Simulation summary

V₄Nb₂MoWTe₁₆ [Amm2, orthorhombic]
functional: rVV10
mean separation ⟨d⟩ between tungsten and its 6 closest neighbors: 2.773 angstrom